Computed values

InGa2P3 in P2 / r²SCAN / a-axis lattice constant 5.597 Å / cell parameter along the b axis 5.616 Å / c-axis length 8.847 Å
Cu2Al2Se3Te in C2, P substituting for Se (site 2 of 2), 1 in 12 / r²SCAN / a-axis lattice constant 12.59 Å / cell parameter along the b axis 5.674 Å / c-axis length 5.707 Å / doped-site bond distance d_avg, averaged over the 4 nearest neighbours 2.279 Å / change in cell volume per atom -0.675 %
HfSnSe4 in P-3m1, gallium on the tin site (Ga(Sn)), on 1 of 6 sublattice sites / r2SCAN+D3(BJ) / a-axis lattice constant 3.762 Å / c-axis length 24.77 Å / doped-site bond distance d_avg, averaged over the 6 nearest neighbours 2.614 Å / change in cell volume per atom -1.668 %
AlB2N3 in Pm / r²SCAN / a-axis lattice constant 4.816 Å / cell parameter along the b axis 2.730 Å / c-axis length 6.693 Å
CaPtH4, (001) film, about 10 Å thick (on the ordered crystal's own axes) / GGA-PBEsol / a-axis lattice constant 3.851 Å / cell parameter along the b axis 4.752 Å / thickness between the outermost atoms 9.230 Å
LaY3Po4 in Pm-3m / r²SCAN / a-axis lattice constant 6.425 Å
β-MoGe2 in I4/mmm / r²SCAN / a-axis lattice constant 3.319 Å / c-axis length 8.193 Å; vs experiment: a = 3.313, c = 8.195 Å (β, X-ray diffraction)
LaScAu4In2 in R-3m, palladium on the gold site (Pd(Au)) (14-fold site), on 1 of 16 sublattice sites / r²SCAN / a-axis lattice constant 4.792 Å / c-axis length 25.77 Å / doped-site bond distance d_avg, averaged over the 14 nearest neighbours 3.109 Å / change in cell volume per atom -0.325 %
Bi2O3 in Pbcn, germanium on the bismuth site (Ge(Bi)), 6.25% Ge doping / r²SCAN / a-axis lattice constant 11.68 Å / cell parameter along the b axis 5.457 Å / c-axis length 5.523 Å / doped-site bond distance d_avg, averaged over the 5 nearest neighbours 1.870 Å / change in cell volume per atom -0.263 %
Cd8S4SeTe3 in Cm, Ag substituting for Cd (site 4 of 8), 6.25% Ag / r²SCAN / a-axis lattice constant 16.23 Å / cell parameter along the b axis 4.278 Å / c-axis length 15.11 Å / doped-site bond distance d_avg, averaged over the 4 nearest neighbours 2.656 Å / change in cell volume per atom -0.883 %
Pb4SnSe5 in C2/m / r²SCAN / a-axis lattice constant 7.529 Å / cell parameter along the b axis 4.347 Å / c-axis length 17.93 Å
Y2CI2 in R-3m / HSE06+D3 / a-axis lattice constant 3.841 Å / c-axis length 31.91 Å / mass density 5.421 g/cm3 / mean NN distance 2.778 Å / mean layer spacing 10.64 Å
stannite Cu2CdGeTe4, silver on the copper site (Ag(Cu)), on 1 of 8 sublattice sites / r²SCAN / a-axis lattice constant 6.217 Å / c-axis length 12.04 Å / doped-site bond distance d_avg, averaged over the 4 nearest neighbours 2.738 Å / change in cell volume per atom 1.426 %
Ag2Al in Cm / r²SCAN / a-axis lattice constant 10.40 Å / cell parameter along the b axis 2.914 Å / c-axis length 6.743 Å
Li6CoO4 in P42/nmc, manganese on the lithium site (Mn(Li)) (site 2 of 2), 8.33% Mn doping / HSE / a-axis lattice constant 6.596 Å / c-axis length 4.618 Å / doped-site bond distance d_avg, averaged over the 4 nearest neighbours 2.173 Å / change in cell volume per atom 3.104 %
triclinic La2W2O9, hafnium on the lanthanum site (Hf(La)) (site 2 of 2), on 1 of 4 sublattice sites / HSE / a-axis lattice constant 6.829 Å / cell parameter along the b axis 7.425 Å / c-axis length 7.302 Å / doped-site bond distance d_avg, averaged over the 9 nearest neighbours 2.474 Å / change in cell volume per atom -1.506 %
Cs2PdH2 in I4/mmm, Rb substituting for Cs, 1 in 10 / r²SCAN / a-axis lattice constant 4.477 Å / c-axis length 13.31 Å / doped-site bond distance d_avg, averaged over the 5 nearest neighbours 3.045 Å / change in cell volume per atom -1.257 %
AgGaSe2O8 in C2/m, vanadium on the selenium site, on 1 of 8 sublattice sites / r²SCAN / a-axis lattice constant 8.210 Å / cell parameter along the b axis 5.443 Å / c-axis length 7.141 Å / doped-site bond distance d_avg, averaged over the 4 nearest neighbours 1.712 Å / change in cell volume per atom -0.046 %
Y2NiAs2 in P63/mmc, scandium on the yttrium site (Sc(Y)), on 1 of 12 sublattice sites / GGA-PBEsol / a-axis lattice constant 4.050 Å / c-axis length 13.88 Å / doped-site bond distance d_avg, averaged over the 9 nearest neighbours 2.821 Å / change in cell volume per atom -1.433 %
K3V5O14 in P31m, tantalum on the vanadium site (Ta(V)) (4-fold site), on 1 of 10 sublattice sites / r²SCAN / a-axis lattice constant 8.707 Å / c-axis length 5.066 Å / doped-site bond distance d_avg, averaged over the 4 nearest neighbours 1.844 Å / change in cell volume per atom 1.502 %
MgFeCr3AlO8 in R3m, nitrogen on the oxygen site (N(O)) (next to 3 Cr and 1 Fe), on 1 of 16 sublattice sites / r²SCAN (remark: not the ground state) / a-axis lattice constant 5.888 Å / c-axis length 14.27 Å / doped-site bond distance d_avg, averaged over the 4 nearest neighbours 1.957 Å / change in cell volume per atom -0.094 %
NbW2MoTe8 in Pmm2, antimony on the tellurium site (Sb(Te)) (next to 1 Nb and 2 W), on 1 of 16 sublattice sites / r2SCAN+rVV10 / a-axis lattice constant 3.572 Å / cell parameter along the b axis 14.07 Å / c-axis length 6.198 Å / doped-site bond distance d_avg, averaged over the 3 nearest neighbours 2.764 Å / change in cell volume per atom -0.658 %
Ba4TaRu3O12 in R-3m / r²SCAN / a-axis lattice constant 5.770 Å / c-axis length 28.60 Å
Cs3TcO4 in I-42m / HSE / a-axis lattice constant 6.680 Å / c-axis length 8.887 Å / mass density 4.695 g/cm3 / mean NN distance 2.244 Å / mean nearest-neighbour (NN) distance of cesium for a coordination number of 4 2.990 Å